According to HSE06, Bi replacing Sb (BiSb) in stibnite antimony trisulfide (space group Pnma) (Wyckoff position 4c, coordinated by 6 S at an average distance of 2.84 Å) (remark: this charge state isn't settled) has a nearest-neighbour distance d<sub>NN</sub> of Bi (neighbour: S), charge +2 of 2.63 Å, a Bi displacement from the ideal lattice site, charge state +2 of 0.51 Å, a nearest-neighbour distance d<sub>NN</sub> of Bi (neighbour: S), charge 0 of 2.63 Å, a Bi displacement from the ideal lattice site, charge state 0 of 0.13 Å, a nearest-neighbour distance d<sub>NN</sub> of Bi (neighbour: S), charge -2 of 2.63 Å and a Bi displacement from the ideal lattice site, charge state -2 of 0.22 Å.